DFT results

Crystal & Symmetry & Case & Theory & Remark & Formation energy [eV] \\
\hline
Ni$_3$PtSi$_4$ & Pm, no. 6 & neutral C interstitial, 32-atom supercell, referenced to the pure elements & MACE-MPA-0 (machine-learned potential) & - & 2.36 \\
CGeSi$_2$ & P$\bar{4}$m2, no. 115 & neutral Ge on the Si site, 32-atom supercell, -1% in-plane biaxial strain, (001)-oriented in the ordered crystal's frame, pure-element reservoirs & PET-OMat-S (machine-learned potential) & - & 0.50 \\
ordered AlTe$_{0.25}$Se$_{0.25}$S$_{0.5}$ & - & neutral vacant S site (site 2 of 2) in a sheet, 32-atom supercell, referenced to the pure elements & LAK & doubtful: it includes the strain energy of another functional's geometry & 3.43 \\
antiperovskite InLa$_3$N & Pm$\bar{3}$m, no. 221 & neutral vacant In site, 40-atom supercell, referenced to the pure elements & MACE-MPA-0 (machine-learned potential) & - & 2.53 \\
CuTi$_2$W$_2$ & Cm, no. 8 & neutral vacant W site (site 2 of 2), 25-atom supercell, referenced to the pure elements & optB88-vdW & doubtful: it includes the strain energy of another functional's geometry & 1.57 \\
ordered Zr$_{0.5}$Ti$_{0.5}$Si & Pmc2$_1$, no. 26 & neutral Zr on the Ti site, 32-atom supercell, referenced to the pure elements & PBE & doubtful: it includes the strain energy of another functional's geometry & -0.25 \\
ordered Mg$_{0.5}$Cd$_{0.5}$Al$_2$O$_4$ & F$\bar{4}$3m, no. 216 & neutral vacant O site (next to 3 Al and 1 Cd), 28-atom supercell, referenced to the pure elements & PBE & - & 4.15 \\
A15 Mo3Ga & Pm-3n & neutral Ga-on-Mo antisite, 32-atom cell, Ga-rich & MACE-MPA-0 (machine-learned potential) & - & 0.41 \\
Sb2Te3 & R-3m & neutral Sb vacancy, under -1% of biaxial strain in the (0001) plane, 35-atom cell, Sb-rich & PET-OMat-S+D3(BJ) (machine-learned potential) & - & 1.09 \\
ZrNbCN & P4/mmm & neutral C vacancy, 32-atom cell, from the pure elements & PBE & - & 0.78 \\
Al$_5$As$_5$GaP & Pm, no. 6 & neutral Ga on the Al site (site 1 of 5), 24-atom supercell, referenced to the pure elements & LDA & doubtful: it includes the strain energy of another functional's geometry & 0.38 \\
Zr2CN & P4/mmm & neutral C-on-N antisite, 32-atom cell, from the pure elements & PBEsol & - & 1.98 \\
SnPt3S2Se6 & P3m1 & neutral Pt vacancy (site 1 of 3), 36-atom cell, from the pure elements & r2SCAN+D3(BJ) & - & 4.21 \\
K$_2$PdCl$_4$ (potassium palladium(II) chloride) & P4/mmm, no. 123 & neutral vacant K site, +0.75% biaxial (001) strain, 28-atom supercell, elemental reference states & vdW-DF-cx & - & 5.19 \\
Ba2ZrSnO6 & P4/mmm & neutral Cu interstitial, 30-atom cell, from the pure elements & PBEsol & - & 4.64 \\
C15 Au$_2$Pb & - & neutral vacant Pb site, in the lead-rich limit, using a cell of 24 atoms & r²SCAN & doubtful & 0.61 \\
calcite calcium carbonate & - & neutral vacant C site, 40-atom supercell, referenced to the pure elements & r²SCAN & - & 7.00 \\
ordered Si$_{2.25}$Ge$_{0.75}$N$_4$ & P1, no. 1 & neutral Ge on the Si site (site 4 of 9), 28-atom supercell, referenced to the pure elements & PBEsol & - & 2.53 \\
cubic SrTiO3 & Pm-3m & neutral Sr vacancy, 35-atom cell, from the pure elements & SevenNet-0 (machine-learned potential) & - & 7.91 \\
ordered Zr$_{0.5}$Ti$_{0.5}$N & P3m1, no. 156 & neutral vacant N site, 36-atom supercell, referenced to the pure elements & PBE & - & 2.78 \\
Ga3Al3As5Sb & P1 & neutral H interstitial, 24-atom cell, from the pure elements & PBE & doubtful & 1.54 \\
monoclinic tungstic oxide & P2$_1$/c, no. 14 & neutral vacant W site (site 1 of 2), in the oxygen-rich limit, using a cell of 32 atoms & r²SCAN & doubtful: it includes the strain energy of another functional's geometry & 3.60 \\
ordered Ga$_{0.5}$Al$_{0.5}$P$_{0.25}$Sb$_{0.75}$ & P$\bar{4}$m2, no. 115 & neutral vacant Sb site (next to 2 Al and 2 Ga), 32-atom supercell, referenced to the pure elements & MACE-MPA-0 (machine-learned potential) & - & 2.68 \\
m-hafnium dioxide & - & neutral vacant Hf site, in the hafnium-rich limit, using a cell of 24 atoms & PBEsol & - & 16.81 \\